DFT results

single Pd adatom at a square-microfacet (A-type) step on the Co(0001) surface | transition-state theory on r2SCAN+rVV10 with RPBE's prefactor (remark: this method missed its lab check on barriers) | terrace site-to-site jump frequency per path at 25 °C 2.9e+09 s⁻¹ | terrace site-to-site jump frequency per path at 100 °C 1.1e+10 s⁻¹ | terrace site-to-site jump frequency per path at 250 °C 4.5e+10 s⁻¹
monoclinic HfO₂, Si substitutional on Hf paired with a Zr substitutional on Hf (SiHf–ZrHf), charge -1, spin 1/2, about C1 symmetry, nucleus: Si with 3 O at 1.67 to 1.70 Å, part of the defect and with the most spin | PBEsol on HSE06 geometries (remark: the isotropic part lacks core polarization) | isotropic ²⁹Si hyperfine parameter A_iso -1614 MHz | ²⁹Si anisotropic HFCC A_aniso (A∥ = A_iso + 2A_aniso) -53.5 MHz
zinc-blende InP (F-43m), O on P's site next to a vacancy of In, charge -1, spin 1/2, about Cs symmetry, nucleus: P with 4 In at 2.56 to 2.57 Å, 4.05 Å from the atom with the most spin | PBEsol on HSE06 geometries | integrated spin magnetization in the atom's Voronoi volume 0.044 electrons
Al-Zr compound Al₃Zr (I4/mmm), freestanding (110) thin film (t = 1.27 nm), D023 structure, 9 atomic layers, both faces Al-terminated, 300 K, current along [1-1-1] | r2SCAN (remark: not checked against measurements) | width-normalised Sharvin conductance G_Sh/W 4.85 G₀/nm | ballistic conductance per unit cross-sectional area 0.296 ×10¹⁵ S/m² | ballistic conductance per unit area normalised by its bulk value 0.944 | electrical conductivity normalized to the bulk value for the same constant relaxation time 0.837
one F atom on free-standing monolayer h-BN with a single B vacancy whose 3 rim atoms are replaced by O, at the transition state for passing through | HSE06-D3(BJ) on r2SCAN+rVV10 geometries (remark: bonds of the sheet break open) | net magnetic moment 1 μ_B | calculated HOMO–LUMO gap at the Γ point in a periodic sheet of 71 atoms 2.49 eV
4H-SiC (P63mc), N on C's site next to interstitial N, on the quasi-cubic site of C, net spin 0 μB at charge +2 and 1 μB at charge +1 | HSE06 (remark: the pair isn't bound at some charges; such values missed their lab check) | structural relaxation energy of the q = +2 state from the atomic positions of the q = +1 state 0.48 eV | Huang–Rhys factor for lattice relaxation after the charge-state change +1 → +2, evaluated in charge state +2 6.5 | accepting-mode phonon energy ħΩ for charge state +2, along the +2/+1 configuration coordinate 67 meV | structural relaxation energy of the q = +1 state from the atomic positions of the q = +2 state 0.51 eV | Huang–Rhys factor for lattice relaxation after the charge-state change +2 → +1, evaluated in charge state +1 6.6 | accepting-mode phonon energy ħΩ for charge state +1, along the +2/+1 configuration coordinate 72 meV
hydroxyl-covered β-Ga₂O₃(010) slab with 5.8 terminal and 5.8 bridging OH per nm² of surface, F atom (in C2F3O2; bonded to C; one of 3 alike) of the adsorbed product of the step OH* + CF3COOH → O2CCF3* + H2O, coverage 0.73 per nm² | r2SCAN on r2SCAN+rVV10 geometries (remark: the product may have lower forms) | Bader atomic charge q(F) in the electronic ground state -0.65 e | q_Bader(F) with the core hole (hole charge included) 0.09 e | change in adsorbate Bader electron population from the ground state to the core-hole state (overestimates electron transfer) 0.09
anatase (TiO₂), S interstitial (Sᵢ), in the lowest form on its migration path | PBEsol (remark: not checked against measurements) | minimum principal component of the elastic dipole tensor, charge state +2, Fermi level at the valence band maximum (positive for expansion) 9.7 eV | intermediate principal value of the elastic dipole tensor (positive = expansive) for charge state +2, Fermi level at the VBM 17.8 eV | highest elastic dipole principal value for the defect with charge +2, Fermi level at the top of the valence band (expansion positive) 20.5 eV